DFT (PBEsol) predicts that monoclinic Pt$_2$ZnSi$_2$ (C2/m) (remark: without LO-TO splitting) has an ω$_{max}$(Γ) of 447 cm^-1.
r2SCAN meta-GGA gives monoclinic Sc$_3$PO$_2$ (C2/c) a ρ$_{calc}$ of 4.006 g/cm³, a mean nearest-neighbour distance of 2.293 angstrom, a cell parameter a of 5.828 angstrom, a b of 10.20 angstrom, a c-axis lattice parameter of 5.817 angstrom and a lattice parameter β (conventional cell) of 108.4 °.
HSE06 hybrid DFT gives orthorhombic TaMoCo$_3$Al$_3$ (Pmm2) a magnetic moment of 0.57 μ_B/atom.
r2SCAN meta-GGA gives tetragonal Sb$_4$GaN$_4$As (I$\bar{4}$m2) (constrained to the In$_4$GaN$_4$As lattice) a mean nearest-neighbour distance of 2.156 angstrom and a mean radius of the first coordination shell around the antimony site of 2.190 angstrom.